RPBE on rescaled r2SCAN geometries predicts that a self-supporting film (orientation (100), thickness 0.44 nm) of ruthenium monosilicide (space group #221) (3 atomic planes thick, silicon outermost on each side) has a density of states at the Fermi level of 0.441 states/(eV atom).